Calculated properties

wurtzite BeO with Mg on 4.17% of the cation sites (stress-free, one quasi-random Be46Mg2O48 cell) was studied in HSE06 on r2SCAN+rVV10 geometries (remark: this method missed its lab check), where its theoretical VBM–CBM gap (counting any defect levels) equals 9.21 eV.

Hf0.5Zr0.5O2:La (Pca2₁, 12.5% cation-site substitution, 3.12% of O sites vacant for charge balance) (epitaxial constraint: polar phase (001), biaxial strain 0%, orientation of lowest energy for this phase, 1 SQS, Hf14Zr14La4O62) was studied in r2SCAN (remark: not checked against measurements), where its theoretical VBM–CBM gap (counting any defect levels) equals 4.21 eV.

titanium-doped Hf0.5Zr0.5O2 in the polar Pca2_1 phase, Ti on 12.5% of cation sites (epitaxial constraint: polar phase (111), biaxial strain +2%, orientation of lowest energy for this phase, 1 SQS, Hf14Zr14Ti4O64) was studied in HSE06 on r2SCAN+rVV10 geometries (remark: not checked against measurements), where its theoretical VBM–CBM gap (counting any defect levels) equals 4.65 eV.

tetragonal (P42/nmc) ZrO2 with Nd on 6.25% of the cation sites and compensating vacancies on 1.56% of the O sites (clamped to the polar phase's (001) plane at -2% biaxial strain, in its own lowest orientation, one quasi-random Zr30Nd2O63 cell) was studied in r2SCAN (remark: not checked against measurements; 4f levels left out), where its theoretical VBM–CBM gap (counting any defect levels) equals 4.41 eV.

Within DD-PBE0 on r2SCAN+rVV10 geometries, the perovskite phase of LaLuO3 ((111) epilayer with -2% biaxial strain, sp. gr. P21/c) (remark: not checked against measurements; 4f levels left out) is found to have a theoretical VBM–CBM gap of 6.90 eV.

Within HSE06 on r2SCAN+rVV10 geometries, wurtzite GaN co-doped with Mg (16.7% of cation sites) and Si (16.7% of cation sites) (biaxially strained (-2%) (0001) film, single Ga32Mg8Si8N48 SQS, coherent polarization reversal through the layered hexagonal phase) is found to have a theoretical VBM–CBM gap (at the transition state) of 2.88 eV.

rutile TiO2 with 1 Zn substituting for Ti and 1 Zn interstitial per 16 formula units (most stable of the configurations tested, unstressed, monoclinic Cm) was studied in DD-PBE0 on r2SCAN+rVV10 geometries (remark: not checked against measurements; the rutile cell can't hold a distortion that may lower it), where its theoretical VBM–CBM gap equals 3.09 eV.

Within HSE06 on r2SCAN+rVV10 geometries, a superlattice of alternating (110) layers of perovskite SrZrO3 and BaZrO3 (fully relaxed P42/nmc cell, repeat of 1 + 1 cation layers) (remark: not checked against measurements) is found to have a theoretical VBM–CBM gap of 4.97 eV.

a bilayer of MoSiGeN4 (N-Ge-N-Mo-N-Si-N from the bottom) on WSi2N4 in AbBcBbA BaAcAaB stacking (stacking order: bottom → top, anions: uppercase, in-plane lattices: strained to match) was studied in rev-vdW-DF2 (remark: not checked against measurements), where its theoretical VBM–CBM gap equals 0.69 eV.

Zn+Ge co-substituted AlN in the zinc blende structure (cation site fractions: Zn 16.7%, Ge 16.7%) (fully relaxed, single Al32Zn8Ge8N48 SQS) was studied in LDA (remark: the same calculation in HSE06 missed its lab check), where its theoretical VBM–CBM gap (counting any defect levels) equals 2.41 eV.

ZnO with dual cation substitution by Na (8.33%) and In (8.33%) in the layered-hexagonal (h-BN-type) phase, layers held planar (fully relaxed, single Zn40Na4In4O48 SQS) was studied in HSE06 on r2SCAN+rVV10 geometries (remark: this method missed its lab check), where its theoretical VBM–CBM gap (counting any defect levels) equals 2.21 eV.

rutile-phase TiO2 containing 3 Ta and 1 Li in place of Ti atoms per 16 formula units (most stable of the configurations tested, unstressed, monoclinic Cm) was studied in r2SCAN+rVV10 (remark: not checked against measurements; the rutile cell can't hold a distortion that may lower it), where its theoretical VBM–CBM gap equals 2.25 eV.